{"compound": "gas-phase protolysis MoHCp(CO)3 + HI → MoCpI(CO)3 + H2", "method": "PBE0-D3(BJ)//ωB97X-D3(BJ)", "remark": "the same calculation in ωB97M-V missed its lab check on transition metals' reaction enthalpies", "ΔH of reaction at 298 K [kJ mol⁻¹]": -60.6}